First-principles data

HfIr3, (111) film, about 9 Å thick, with V for the outermost Hf by r2SCAN -> DOS within ~0.2 eV of E_F 1.069 states/eV per atom
InNbSi2 (space group R3m) by LDA -> DOS within ~0.2 eV of E_F 0.437 states/eV per atom, avg. Fermi velocity v_F 4.572 10⁵ m/s
MnP, (001) film, about 9 Å thick by PBEsol -> DOS within ~0.2 eV of E_F 0.642 states/eV per atom, spin polarisation in the vicinity of the Fermi level -37.92 %, max. atomic spin moment m_s 2.243 μ_B
(001)-oriented ordered Hf0.5Zr0.5N surface (space group I4_1/amd), 9.0 Å film by PBE -> DOS within ~0.2 eV of E_F 0.381 states/eV per atom
(001)-oriented BaNi2As2 surface (space group C2/m), 11.7 Å film by PBE -> DOS within ~0.2 eV of E_F 0.677 states/eV per atom
PtAu (space group P4/mmm) by PBEsol -> DOS within ~0.2 eV of E_F 0.841 states/eV per atom, avg. Fermi velocity v_F 4.730 10⁵ m/s
HfSnSe4 (space group P2/m), sheet, 2 layers by PBE+D3(BJ) -> DOS within ~0.2 eV of E_F 0.214 states/eV per atom
(100)-oriented TiNbO4 surface (space group Cmmm), 13.1 Å film by LDA -> DOS within ~0.2 eV of E_F 0.501 states/eV per atom
4Hb-TaSe2 (space group P6_3/mmc), sheet, 1 layer by LDA -> DOS within ~0.2 eV of E_F 0.623 states/eV per atom
(10-10)-oriented ZrTaB2 surface (space group R-3m), 3.9 Å film by PBE -> DOS within ~0.2 eV of E_F 0.491 states/eV per atom
(010)-oriented PdNiGeSi surface (space group P2_1/m), 6.9 Å film by PBE -> DOS within ~0.2 eV of E_F 0.406 states/eV per atom
Li4RhH4 (space group I4/m) by r2SCAN -> DOS within ~0.2 eV of E_F 0.127 states/eV per atom
(11-20)-oriented ordered InP0.5Sb0.5 surface (space group R-3m), 8.0 Å film by PBE -> DOS within ~0.2 eV of E_F 0.445 states/eV per atom
(10-10)-oriented Zr2TaC3 surface (space group P-3m1), 8.4 Å film by LDA -> DOS within ~0.2 eV of E_F 0.414 states/eV per atom
(100)-oriented TiIrO4 surface (space group Cmmm), 9.6 Å film by PBE -> DOS within ~0.2 eV of E_F 0.619 states/eV per atom
L12 Pd3Fe (space group Pm-3m), (111) surface, 4.5 Å film by PBE (remark: doubtful) -> DOS within ~0.2 eV of E_F 1.055 states/eV per atom